* β-tungsten monoboride (space group Cmcm, No. 63): RPBE + Boltzmann transport (remark: the same calculation in r2SCAN missed its lab check) a-axis phonon-limited resistivity at 295 K 18.2 uOhm cm, ρ_b(295 K), phonon-limited 13.8 uOhm cm, phonon-limited electrical resistivity along c at 295 K 12.9 uOhm cm, directionally averaged electron-phonon resistivity at 295 K 14.7 uOhm cm
* B20 AlPd: PBEsol + Boltzmann transport (remark: the same calculation in r2SCAN missed its lab check) resistivity due to electron-phonon scattering at 295 K 13.4 uOhm cm, resistivity due to electron-phonon scattering at 373 K 17.4 uOhm cm, resistivity due to electron-phonon scattering at 673 K 32.1 uOhm cm
* Cu4MgY (space group F-43m, No. 216): r2SCAN + Boltzmann transport (remark: this method missed its lab check) resistivity due to electron-phonon scattering at 295 K 13.3 uOhm cm, resistivity due to electron-phonon scattering at 373 K 17.2 uOhm cm, resistivity due to electron-phonon scattering at 673 K 33.0 uOhm cm
* Ga (space group Cmcm), axes a < c < b: r2SCAN + Boltzmann transport with electron-phonon scattering (remark: the lattice has imaginary phonons at 295 K in one or more functionals) a-axis phonon-limited resistivity at 295 K 12.0 uOhm cm, ρ_b(295 K), phonon-limited 10.1 uOhm cm, phonon-limited electrical resistivity along c at 295 K 7.83 uOhm cm, phonon-limited resistivity 3/Tr(σ) at 295 K 9.68 uOhm cm, electron mean free path at 295 K, ρλ/ρ_ph 7.42 nm
* CsCl-type IrGa (space group Pm-3m): RPBE + Boltzmann transport with electron-phonon scattering (remark: the same calculation in r2SCAN missed its lab check) resistivity due to electron-phonon scattering at 295 K 12.7 uOhm cm, electron mean free path at 295 K, ρλ/ρ_ph 14.7 nm
* AuCu3-type Sn3Y: PBEsol + Boltzmann transport (remark: the same calculation in r2SCAN missed its lab check; the phonons aren't converged; the mean free path is too short for Boltzmann transport to be reliable) resistivity due to electron-phonon scattering at 295 K 21.3 uOhm cm, resistivity due to electron-phonon scattering at 373 K 27.0 uOhm cm, resistivity due to electron-phonon scattering at 673 K 48.9 uOhm cm
* L11 CuPt (space group R-3m, No. 166): r2SCAN + Boltzmann transport (remark: this method missed its lab check) a-axis phonon-limited resistivity at 295 K 2.89 uOhm cm, phonon-limited electrical resistivity along c at 295 K 4.68 uOhm cm, directionally averaged electron-phonon resistivity at 295 K 3.31 uOhm cm
* cuprostibite (dicopper antimonide): PBEsol + Boltzmann transport (remark: the same calculation in r2SCAN missed its lab check) a-axis phonon-limited resistivity at 295 K 8.44 uOhm cm, phonon-limited electrical resistivity along c at 295 K 10.1 uOhm cm, directionally averaged electron-phonon resistivity at 295 K 8.93 uOhm cm